Simulation summary

CaMg3Ir (space group P21/m, No. 11) by r2SCAN meta-GGA -> distance between the nearest magnesium and iridium atoms 2.61 Å, distance between the nearest calcium and iridium atoms 2.95 Å
Mg2Pd5P2 (space group P4/mmm, No. 123) by r2SCAN meta-GGA -> shortest P–P bond length 2.12 Å, distance between the nearest palladium and phosphorus atoms 2.33 Å, distance between the nearest magnesium and palladium atoms 2.84 Å, shortest Pd–Pd bond length 2.84 Å